Computed values

r2SCAN+rVV10 gives a surface Si atom (bonded to 3 Si, and to O of the adsorbate; 2.0 Å below the adsorbate-free surface's top heavy atom) beside reacted CO2 (turned into C2H3O2 (with CH3 from the slab, on Si)) on Si(111), with one CH3 on each top Si atom (coverage 0.87 per nm²) (remark: other products may be lower) a d_min(Si–Si) of 2.34 Å, a longest Si–Si bond of 2.37 Å and a substrate–adsorbate bond distance d(Si–O) of 1.73 Å.